First-principles data

- O interstitial near the interfaces of a HfO2/SiO2/Si(110) gate stack, 0.7 Å into the amorphous SiO2 from interface 1, the upper (110) face of Si against SiO2, bonded to 2 Si at charge 0, bonded to 2 Si at charge -2: TASK (remark: one site in one model; a metastable level in HSE06; its rebonding leaves an atom further out short of a bond; its depth differs with its charge; the same calculation in HSE06 missed its lab check) transition level above valence band of Si (-1/-2) 1.00 eV
- aqueous PAA + HF oxidation of the Si–Ge bond of SiH3–GeH3, a SiGe cluster model, 3 further explicit waters, etchant at 1 mol/L, its parts already together, one-step oxidation: PBE0-D3(BJ)/SMD//B3LYP-D4 (remark: this method missed its lab check; the change with temperature is unreliable; ωB97M-V's barriers for Ge and SiGe are far above those from measured etch rates) log10 of the Eyring rate per bond in s⁻¹ (80 °C, 1 mol/L of preassociated etchant) -3.8
- regular-density glassy SiO2 (structure created by bond switching), reaction Si-O + HBr → Si-Br + H-O of one molecule with one Si-O bond, at one 1.6 Å bond picked as typical, with the attacked Si bonded to 4 O, and the leaving O to 2 Si at an angle of 147° to the bond: rev-vdW-DF2 on r2SCAN+rVV10 geometries (remark: not checked against measurements; the glass is a bond-switching model) energy of the molecule beside the bond before it reacts (relative to the free gas and the empty glass) 0.13 eV
- O vacancy with added F near the amorphous La2O3/amorphous SiO2 interface, 6.1 Å into the amorphous La2O3 from interface 1: HSE06 (remark: one site in one model; a nearby site is lower; a lower state of another sort isn't counted; a lower structure may be missing; not checked against measurements) binding energy (positive if bound) relative to a free F atom (Fermi level at the VBM of amorphous La2O3) 6.43 eV
- Ruddlesden-Popper Sr5Ti4O13 with Sr-site Ca substitution (x = 2/2 per formula unit), lowest arrangement found, stress-free, space group Cc: r2SCAN+rVV10 (remark: not checked against measurements) largest displacement of O from its ideal site 0.36 Å
- aluminium nitride, defect pair of an Y dopant on an Al site and a N vacancy (Y_Al–V_N), charge 0, spin 1/2, about Cs symmetry, nucleus: N with 4 Al at 1.87 to 1.90 Å, 3.68 Å from the atom with the most spin, mean of 2 alike: HSE06 principal ¹⁴N hyperfine value (smallest in size) 14.5 MHz, principal ¹⁴N hyperfine value (middle in size) 14.6 MHz, principal ¹⁴N hyperfine value (largest in size) 20.2 MHz, core-polarization part of the isotropic ¹⁴N hyperfine coupling -1.54 MHz
- reaction Si2H6* → 2 SiH3* on Si-terminated MnP-type RhSi(011) (axes b < a < c) precovered with 12.6 Si per nm², 1.58 nm² cell: r2SCAN+rVV10//rev-vdW-DF2 (remark: not checked against measurements; the search may have missed a lower arrangement of the layer) reaction energy (each species adsorbed separately) -1.18 eV
- theta-Al2O3 in C2/m, Mg on Al's site next to N on O's site, charge +1, spin 1/2, on the O site with 3 Al at a mean 1.83 Å and the Al site with 6 O at a mean 1.93 Å, about C1 symmetry, nucleus: O with 1 N at 1.38 Å and 2 Al at 1.86 to 2.23 Å, 1.38 Å from the atom with the most spin: PBEsol on HSE06 geometries isotropic ¹⁷O hyperfine coupling a -10.5 MHz, axial ¹⁷O hyperfine coupling b (A∥ = a + 2b) -37.2 MHz, quadrupole coupling eQVzz/h of ¹⁷O -10.9 MHz, net spin on the atom (in its Voronoi cell) 0.214 electrons
- ferroelectric orthorhombic HfO2 (space group Pca21) with 3.12% of the anion sites occupied by S, stress-free, Hf32O62S2 cell, single domain, axis 1 the long one and 3 along the polarization as counted from fluorite: HSE06 (remark: not checked against measurements) piezoelectric constant e33 -1.44 C/m², piezoelectric constant e31 -1.68 C/m², piezoelectric constant e32 -1.46 C/m², piezoelectric constant e15 -0.27 C/m², piezoelectric constant e24 0.59 C/m²
- Cl-terminated Si0.5Ge0.5(100)-(2×1) (one Cl per dimer atom), recoil ejection of SiCl from the surface, kick 25° from the outward normal at a random open azimuth to the group SiCl as a whole, which has 3 Si-Ge bonds to the surface and whose Si lies 2.03 Å below the highest atom, 1.22 nm² cell at 0 K, one trajectory after a recoil of 7.851 eV: r2SCAN molecular dynamics gain in potential energy (at 135.42 fs) 5.47 eV, gain in potential energy (at 165.8 fs) 5.55 eV, gain in potential energy (at 200.35 fs) 5.68 eV, gain in potential energy (at 235.75 fs) 5.52 eV
- V_O near the interfaces of a Hf0.5Zr0.5O2/SiO2 bilayer on Si(001), 2.1 Å into the amorphous SiO2 from interface 2, the first interface of SiO2 with Hf0.5Zr0.5O2, at a site bonded to 2 Si: HSE06 (remark: one site in one model; one charge is only metastable; includes a wider rearrangement of the stack; this method missed its lab check) transition level above valence band of Si (+2/0) -0.09 eV, transition level below conduction band of Si (+2/0) 1.21 eV, transition level above valence band of amorphous SiO2 (+2/0) 3.55 eV, transition level below conduction band of amorphous SiO2 (+2/0) 3.92 eV, transition level above valence band of amorphous Hf0.5Zr0.5O2 (+2/0) 3.02 eV, transition level below conduction band of amorphous Hf0.5Zr0.5O2 (+2/0) 2.29 eV
- bixbyite diindium trioxide, defect pair of a F dopant on an O site and a Si dopant on an In site (F_O–Si_In), charge +2, C1 symmetry, atom: the defect's Si, with 4 O as neighbours: r2SCAN on-site force constant (stiffest axis, with all other atoms held) 36.4 eV/Å², on-site force constant (middle axis, with all other atoms held) 34.4 eV/Å², on-site force constant (softest axis, with all other atoms held) 26.4 eV/Å²
- single I-for-Al substitution 2.1 Å under the mixed Al–Ru termination of RuAl(110): r2SCAN+rVV10 on rescaled rev-vdW-DF2 geometries (remark: the same calculation in rev-vdW-DF2 missed its lab check on pure metals; the slab may have a lower magnetic state) substitution energy (I taken from gaseous HI minus ½ H2, Al returned to solid Al) 3.36 eV, segregation energy (from the like site 4.2 Å deep, negative if this site is favored) 0.08 eV
- cubic diamond (carbon), manganese at a substitutional site, charge +1, spin 1, about C3v symmetry, nucleus: C with 4 C at 1.51 to 1.55 Å, 2.56 Å from the atom with the most spin, mean of 12 alike: DD-PBE0 on HSE06 geometries isotropic ¹³C hyperfine coupling a 10.7 MHz, axial ¹³C hyperfine coupling b (A∥ = a + 2b) 1.72 MHz, net spin on the atom (in its Voronoi cell) 0.014 electrons
- Si(100)-(2×1), with one NH2 and one H on each dimer, and every NH2 on the same side of the row, surface N atom (bonded to 2 H and Si, and to Ga of the adsorbate; donating an H bond to N; 0.1 Å below the adsorbate-free surface's top heavy atom) beside intact adsorbed GaMe3, coverage 0.85 per nm²: r2SCAN ΔSCF on r2SCAN+rVV10 geometries (remark: its lab check passed, but had no case like this) core-level N 1s binding energy (from the vacuum level of the adsorbate-free surface, calibrated to one measured line) 402.94 eV
- zinc-blende GaAs in F-43m, N on As's site next to interstitial H, charge 0, C3v symmetry: r2SCAN bond length H-N (at the defect, 64-site cell, one k-point) 1.047 Å, net spin moment 1 μB
- gaseous CF2Cl, name: chlorodifluoromethyl radical: binary-encounter-Bethe (BEB) theory on G0W0 levels//ωB97X-D3(BJ) (remark: not checked against measurements) electron energy at the peak of the ionization cross section 94 eV
- ZrSiO4 in I41/amd, P on Si's site next to a vacancy of Si, charge 0, spin 1/2, about Cs symmetry, nucleus: Si with 4 O at 1.62 to 1.64 Å, 4.32 Å from the atom with the most spin, mean of 2 alike: HSE06 net spin on the atom (in its Voronoi cell) 0.000 electrons
- ferroelectric orthorhombic ZrO2 (space group Pca21) with 1.56% of the anion sites occupied by S, stress-free, Zr32O63S cell, single domain, axis 1 the long one and 3 along the polarization as counted from fluorite: r2SCAN (remark: not checked against measurements) elastic constant C44 82 GPa, elastic constant C55 83 GPa, elastic constant C66 118 GPa
- a single Ga adatom on monolayer h-BN: PBEsol (remark: the same calculation in r2SCAN+rVV10 missed its lab check on barriers) hopping diffusion barrier in the easiest direction 0.029 eV
- Ge monovacancy near the interface between Al2O3 and Ge(001), 4.7 Å into the Ge from interface 1, the upper (001) face of Ge against Al2O3, at a site bonded to 4 Ge: TASK (remark: one site in one model; not converged with the cell's size; the same calculation in HSE06 missed its lab check) transition level above valence band of Ge (-2/-3) 0.52 eV
- interstitial Ir in amorphous SrTiO3, charge 0, mean over cells' lowest sites: PBEsol on r2SCAN geometries (remark: not checked against measurements; a learned potential made the glass) solution energy (against bulk Ir) 3.56 eV, solution energy (against a free Ir atom) -4.82 eV
- amorphous In-Ga-Zn oxide (In:Ga:Zn = 2:1:3), O atom (bonded to 1 In, 1 Ga and 1 Zn; to 1 In, 1 Ga and 2 Zn without the defect; 2.63 Å from the defect) at an O vacancy holding one H (charge +1; as H on metal; the missing O was bonded to 2 In, 1 Ga and 1 Zn; nearest metals Ga at 1.7 Å, In at 2.2 Å, In at 2.5 Å, Zn at 2.5 Å and Ga at 3.2 Å): LAK on r2SCAN geometries (remark: such values missed their lab check; a learned potential made the glass) quadrupole coupling C_Q of ¹⁷O 4.68 MHz
- a-Si3N4 with 4.3 F/nm² and 4.3 NH/nm², O atom (in CO; bonded to C) of reacted CO (inserted into a surface Si-N bond), coverage 0.86 per nm²: PBEsol ΔSCF on r2SCAN+rVV10 geometries (remark: its lab check passed, but had no case like this; one small patch, and a learned potential made the glass; the surface is metastable, as it has a lower form; other products may be lower) core-level O 1s binding energy (from the vacuum level of the adsorbate-free surface, calibrated to one measured line) 536.00 eV
- ScAl in Pm-3m, no. 221, K dopant on a Sc site (K_Sc), rich limits set by the pure elements or spontaneous vacancies, ignoring other compounds: optB86b-vdW on r2SCAN geometries (remark: not checked against measurements; may not be converged with the cell's size) solution energy (Sc-rich, K from bulk K) 2.82 eV, solution energy (Al-rich, K from bulk K) 1.87 eV
- a-In–Ga–Zn–O with cation ratio In:Ga:Zn = 1:3:6, Ga atom (bonded to 4 O; 3.26 Å from the defect) at an O vacancy (charge +2; the missing O was bonded to 2 Ga and 2 Zn; nearest metals Zn at 2.1 Å, Ga at 2.5 Å, Zn at 2.5 Å, Ga at 3.3 Å and Ga at 3.3 Å): LAK on r2SCAN geometries (remark: such values missed their lab check; a learned potential made the glass; includes a lasting rearrangement of the glass) quadrupole coupling C_Q of ⁷¹Ga 9.2 MHz
- ordered AlSb0.125As0.875 in F-43m, no. 216, W dopant on an Al site (W_Al), an ordered alloy, on the 16e site with 3 As + 1 Sb neighbours at a mean 2.49 Å: DD-RSH-CAM (remark: a charge may not be stable) lowest stable charge -1 e
- MoO2(acac)2 on Mo(321) bearing 7.8 O per square nanometre, 1.67 nm² cell, acac: acetylacetonate: rev-vdW-DF2 shortest bond from adsorbate O to surface Mo 2.01 Å, longest C-C bond length within the adsorbate 1.50 Å, longest Mo-O bond length within the adsorbate 2.09 Å, longest C-O bond length within the adsorbate 1.30 Å
- gaseous BF3(py), name: trifluoro(pyridine)boron: G0W0@ωB97X-D3(BJ)//ωB97X-D3(BJ) binding energy of occupied level 7 (counted from the highest, with levels of like energy grouped) 14.6 eV, binding energy of occupied level 8 (counted from the highest, with levels of like energy grouped) 14.8 eV, binding energy of occupied level 9 (counted from the highest, with levels of like energy grouped) 15.5 eV, binding energy of occupied level 10 (counted from the highest, with levels of like energy grouped) 16.4 eV, binding energy of occupied level 11 (counted from the highest, with levels of like energy grouped) 16.9 eV, binding energy of occupied level 12 (counted from the highest, with levels of like energy grouped) 17.0 eV
- Ge-doped InN (P63mc, 6.25% of In sites substituted, 2.0×10²¹ cm⁻³), periodic array of neutral dopants, at the undoped r2SCAN lattice, no spin-orbit coupling: TASK on r2SCAN geometries (remark: not checked against measurements) Fermi level above the conduction band edge 2.083 eV
- low-density a-InGaZnO4 (ρ = 5.24 g/cm³), O atom (bonded to 2 Ga and 1 Zn; 3.36 Å from the defect) at interstitial H (charge -1; as a hydroxyl; nearest metals Zn at 2.6 Å, In at 2.7 Å, Ga at 3.4 Å, Ga at 3.5 Å and Zn at 3.6 Å): HSE06 on r2SCAN geometries (remark: such values missed their lab check; a learned potential made the glass; metals trap two of the electrons, and in HSE06 such forms are almost never as stable as charge +1; includes a lasting rearrangement of the glass) quadrupole coupling C_Q of ¹⁷O 3.99 MHz
- Cu solute at the fcc Al Σ5 (001) twist grain boundary, one solute atom per 0.80 nm²: PBEsol (remark: only its sign in r2SCAN was checked against measurements) Rice-Wang change in the work of separation per solute atom (negative if embrittling) (solute left where the cleavage finds it) 0.32 eV